Simulation summary

[GGA-PBEsol] YInF6 (space group Fm-3m, #225): lowest zone-center optical phonon frequency (negative if imaginary) = 13.92 1/cm, average high-frequency dielectric constant = 2.054, zero-frequency electronic refractive index (directional average) = 1.433, birefringence n_∥ − n_⊥ relative to the optic axis = 0.000
[PET-OMat-S (machine-learned potential)] PtAu2Zn (space group P4mm): lowest zone-center optical phonon frequency (negative if imaginary) = 53.16 1/cm